Computed values

TASK gives Si on C's site near the interface of SiO2 on the polar faces of 4H-SiC (model 3) (5.8 Å into the 4H-SiC from interface 2, the C face, (000-1), of 4H-SiC against SiO2, at a site bonded to 4 Si) (remark: one site in one model; shallow levels aren't counted) a favoured charge state with the Fermi energy at the 4H-SiC VBM of 1 e and a stable charge state at the CBM of 4H-SiC of 0.00 e.